Simulation summary

Compound; Space group; Theory; ΔE_f [eV atom⁻¹]
B8CdCo8Mg; P2/c; r2SCAN; -0.2
As6CuMg4Rh6; Im-3m; r2SCAN; -0.6
CuLi3O2; P42/mcm; r2SCAN; -1.6
RbNaLu2O4; P-6m2; r2SCAN; -3.0